First-principles data

Crystal & System & Functional & Remark & Result \\
\hline
Si(110), with one H on each top Si atom & etch step (*Si)(*SiH)2Si(OH) + H2O(g) + NH3(g) → (*Si)(*SiH)Si(OH)2 + *SiH2 + NH3(g) (H2O breaking the Si-Si chain bond, with NH3 as the proton's relay), 1.25 nm² cell & RPBE//r²SCAN+rVV10 & not checked against measurements & co-adsorption energy of both molecules before reaction (negative if bound) -0.43 eV; reaction energy (from the separated reactants to the separated products) 0.98 eV; reaction energy (from the separated reactants to the separated products, at the best site found) 0.83 eV; reaction energy (from the separated reactants to the adsorbed products, before desorption) 0.70 eV; desorption energy of the gaseous product 0.28 eV \\
amorphous SiO$_{2}$ with a surface OH density of 4.1 nm⁻² & etch step (*O)3Si(OH) + H2O(g) + NH3(g) → (*O)2Si(OH)2 + *OH + NH3(g) (H2O breaking the Si-O back bond, with NH3 as the proton's relay), at the silicon atom originally bound to oxygen at 1.59, 1.62, 1.64 and 1.65 Å, with the 1.62 Å bond being cleaved, 1.45 nm² slab model & rev-vdW-DF2//r²SCAN+rVV10 & not checked against measurements; one patch of a glass that a learned potential made; one site of one small amorphous model; the surface is metastable, as it has a lower form & co-adsorption energy of both molecules before reaction (negative if bound) -1.57 eV; reaction energy (from the separated reactants to the separated products) 0.18 eV; reaction energy (from the separated reactants to the separated products, at the best site found) -1.22 eV; reaction energy (from the separated reactants to the adsorbed products, before desorption) -0.63 eV \\
(0001) face of beta-Si$_{3}$N$_{4}$ carrying 6.0 NH$_{2}$ and 6.0 NH groups per square nanometer & etch step (*N)2(*NH)SiCl + HF(g) + H2O(g) → (*N)2(*NH)SiF + HCl(g) + H2O(g) (HF replacing Cl, with H2O as the proton's relay), simulation cell of 1.50 nm² & RPBE//r²SCAN+rVV10 & not checked against measurements & co-adsorption energy of both molecules before reaction (negative if bound) -0.59 eV; reaction energy (from the separated reactants to the separated products) -0.66 eV; reaction energy (from the separated reactants to the adsorbed products, before desorption) -0.89 eV; desorption energy of both gaseous products 0.23 eV \\
(100) germanium with a 2×1 dimer reconstruction and every dimer atom singly H-terminated & etch step (*Ge)2(*GeH)GeF + HF(g) + NH3(g) → (*Ge)2GeF2 + *GeH2 + NH3(g) (HF breaking the Ge-Ge dimer bond, with NH3 as the proton's relay), simulation cell of 1.28 nm² & RPBE//r²SCAN+rVV10 & not checked against measurements & co-adsorption energy of both molecules before reaction (negative if bound) -0.50 eV; reaction energy (from the separated reactants to the separated products) -0.16 eV; reaction energy (from the separated reactants to the adsorbed products, before desorption) -0.08 eV; desorption energy of the gaseous product -0.08 eV \\
Si0.5Ge0.5(100)-(2×1), with one H on each dimer atom & etch step (*GeH)(*Si)2SiF + HF(g) + H2O(g) → (*GeH)(*Si)SiF2 + *SiH + H2O(g) (HF breaking the Si-Si back bond, with H2O as the proton's relay), at the Si that starts bonded to F at 1.62, Si at 2.35, Si at 2.36 and Ge at 2.46 Å, whose 2.36 Å bond breaks, 1.22 nm² cell & RPBE//r²SCAN+rVV10 & not checked against measurements; one random arrangement of the alloy & co-adsorption energy of both molecules before reaction (negative if bound) -0.30 eV; reaction energy (from the separated reactants to the separated products) -0.47 eV; reaction energy (from the separated reactants to the adsorbed products, before desorption) -0.37 eV; desorption energy of the gaseous product -0.10 eV \\
hydroxylated monoclinic HfO2(-111), with 2.3 terminal OH and 2.3 bridging OH per nm² & etch step *Hf + *OH + HF(g) + NH3(g) → *Hf-F + H2O(g) + NH3(g) (HF turning OH into H2O, with NH3 as the proton's relay), 1.31 nm² cell & ωB97M-V//r²SCAN+rVV10 & not checked against measurements & co-adsorption energy of both molecules before reaction (negative if bound) -1.98 eV; reaction energy (from the separated reactants to the separated products) -0.53 eV; reaction energy (from the separated reactants to the adsorbed products, before desorption) -2.38 eV; desorption energy of both gaseous products 1.85 eV \\